First-principles data

Compound & Space group & Method & ΔEf [eV atom⁻¹] \\
\hline
Ni₃Co₃FePd & P4mm & MACE-MPA-0 (machine-learned potential) & 0.0 \\
HgAgN & P6̄m2 & LDA & 0.6 \\